DFT results

| crystal | space group | system | method | remark | result |
|---|---|---|---|---|---|
| TaNi5 | F-43m | +2.4% uniaxial strain along [111] | HSE06 hybrid DFT | - | volume 11.6 Å³ per atom |
| Pt3Pd3GeSi2 | P-6, #174 | - | SevenNet-0 (machine-learned potential) | - | shear modulus (Hill average) 23.56 GPa; Young's modulus (Hill average) 67.57 GPa; elastic constant C11 222.3 GPa; elastic constant C12 174.1 GPa; elastic constant C13 148.8 GPa; elastic constant C33 178.5 GPa |
| RbIF6 | R-3, #148 | - | HLE16 | - | mean electronic relative permittivity 2.115; long-wavelength refractive index (mean over directions) 1.454; birefringence (extraordinary less ordinary index) 0.025 |
| β-NaFeO2-type MgSiN2 | - | uniaxial strain ε = -2.4% along [100] | HSE06+BSE | - | refractive index at 589 nm with excitons 2.145 |
| Nb2O5 | C2/m | +1.6% uniaxial strain along [100], other dimensions held | r2SCAN+rVV10 | doubtful: it relaxed to a cell whose proportions differ from the given one's by over 8% | energy relative to the unstrained cell 2.228 meV/atom; uniaxial stress, positive in tension 2.681 GPa |
| SeO2 | P212121, #19 | - | DD-PBE0 | - | calculated band gap 5.61 eV |
| GaCuCa2 | Fm-3m, #225 | - | PET-OMat-S (machine-learned potential) | - | longitudinal speed of sound in a polycrystal 3.933 km/s; transverse speed of sound in a polycrystal 2.066 km/s; elastic Debye temperature 239.8 K |
| AlAuS2 | P2/c, #13 | uniaxial strain ε = +0.75% along [001] | HSE06 hybrid DFT | - | lattice constant a 6.955 Å; lattice constant b 3.542 Å; lattice constant c 6.197 Å; density 6.325 g/cm³; mean distance to the nearest neighbour 2.345 Å; shortest distance from S to its first shell of neighbours 2.335 Å |